Computed values

BiSc4Te3 (Cmmm) by r2SCAN+rVV10 → C44 21.0 GPa, C55 73.3 GPa, C66 21.2 GPa
IrBe5 (F-43m) by r2SCAN meta-GGA → imaginary dielectric function ε2 (interband only) at 3 eV 9.8, imaginary dielectric function ε2 (interband only) at 5 eV 12
Y2IrSb (Amm2) by r2SCAN meta-GGA → plasma frequency ωp 2.28 eV, Fermi-surface rms average of vF 3.77 ×10⁵ m/s, ρ0λ product 38.7 ×10⁻¹⁶ Ω m², minimum plasma frequency 0.88 eV, highest plasma frequency ωp in any direction 2.92 eV, electrical resistivity times electron mean free path (ρ·λ) for transport along the best axis 25.4 ×10⁻¹⁶ Ω m²
C14H10Cl2N2 (P21/c) by r2SCAN+rVV10 → principal EFG component Vzz at the N site -10.1 ×10²¹ V/m², EFG asymmetry parameter η at the N site 0.11, magnitude of e²qQ/h at the N site 4.99 MHz, highest-frequency N NQR line 3.88 MHz, principal EFG component Vzz at the Cl site 34.0 ×10²¹ V/m², EFG asymmetry parameter η at the Cl site 0.11
Zr6IrSb2 (P-62m) by r2SCAN meta-GGA → NN Zr–Ir separation 2.68 angstrom, NN Zr–Sb separation 3.01 angstrom
AgBi6O4(AsO4)4 (P-1) by r2SCAN meta-GGA → calculated electronic band gap 0.8 eV
Na3PuSb2Se6 (C2/m) by r2SCAN+rVV10 shifted to the HSE06 gap → calculated absorption edge offset above Eg 0.35 eV, photon energy hν at the 10 per micron onset of direct absorption 3.06 eV, α at 589 nm (direct transitions only) 0.00 per μm, ideal PCE at 0.5 μm absorber thickness (direct transitions only) 11.4 %
CeNiGa2 (Cmmm) by r2SCAN meta-GGA → 4s orbital population per Ga atom (occupied states) 1.1, EF-referenced center of mass of the occupied Ga 4s partial DOS -6.49 eV, 4p orbital population per Ga atom (occupied states) 2.2, EF-referenced center of mass of the occupied Ga 4p partial DOS -2.48 eV
Bi3Mn2O7 (P21) by r2SCAN+U → calculated electronic band gap 1.5 eV
Hf2In (I4/mmm) by r2SCAN meta-GGA → 5d orbital population per Hf atom (occupied states) 3.0, EF-referenced center of mass of the occupied Hf 5d partial DOS -1.79 eV, 5s orbital population per In atom (occupied states) 1.0, EF-referenced center of mass of the occupied In 5s partial DOS -6.18 eV, 5p orbital population per In atom (occupied states) 2.3, EF-referenced center of mass of the occupied In 5p partial DOS -3.01 eV
Ti2Sb (Pnma) by r2SCAN meta-GGA → lightness (L*) 77, CIE a* -2, CIE 1976 b* coordinate 4, CIELAB chroma C* 4
Rb4GeSe4 (P42/nmc) by r2SCAN+rVV10 → electron mass m* in the basal (ab) plane 0.42 m₀, me* along c 0.59 m₀
C13H15ClN2O6 (P21) by r2SCAN+rVV10 → 2p orbital population per C atom (occupied states) 2.6, mean energy of the filled carbon 2p states measured from the valence band edge -4.82 eV, 1s orbital population per H atom (occupied states) 0.7, mean energy of the filled hydrogen 1s states measured from the valence band edge -5.07 eV, 2p orbital population per O atom (occupied states) 4.5, mean energy of the filled oxygen 2p states measured from the valence band edge -3.73 eV
C6H4Cl2N2O (C2/c) by r2SCAN+rVV10 → energy separation between the two highest valence bands 0.00 eV
C7H10CuN2O6 (P-1) by r2SCAN+rVV10 shifted to the HSE06 gap → real part of the refractive index at 589 nm with the electric field 18° off the a axis 1.60, refractive index (589 nm, nearly ⊥ ab plane) 2.17, refractive index n at 28° from [010] (λ = 589 nm) 2.25
CrGeWO6 (P42nm) by r2SCAN+U → maximum spin moment within an atomic sphere 2.41 Bohr magnetons, mean spin-splitting energy over the uppermost 1 eV of the occupied bands 0.044 eV, avg. spin splitting (CBM to CBM + 1 eV) 0.034 eV, energy of the most stable non-altermagnetic spin configuration with respect to the most stable altermagnetic one 5.7 meV per magnetic atom